Calculated properties

Compound, Case, Method, Remark, Result
"diamond(111), with one H on each top C atom, after adsorbing 4.6 H per nm²", A = 0.88 nm² per surface cell, HSE06//r2SCAN+rVV10, "a rebuilt layer, which a real surface needn't reach; r2SCAN+rVV10 missed its lab check on level shifts", "energy of the highest occupied electronic state in the slab's upper half, with the vacuum level at zero -4.29 eV; conduction band minimum of the slab's upper half relative to vacuum -0.74 eV"
antipolar Pbca Hf₀.₅Zr₀.₅O₂ (100) slab in vacuum (6 cation layers), "indices defined for lattice constants 10.0, 5.2, 5.1 Å, hafnium and zirconium occupying alternate planes, double-sided adsorption with 1 HCl per side in a 27 Å² cell", r2SCAN+rVV10, not checked against measurements, "cation layer 1 effective coordination number (layers numbered from the surface, mean of top and bottom) 6.3; cation layer 2 effective coordination number (layers numbered from the surface, mean of top and bottom) 6.8; cation layer 3 effective coordination number (layers numbered from the surface, mean of top and bottom) 6.9"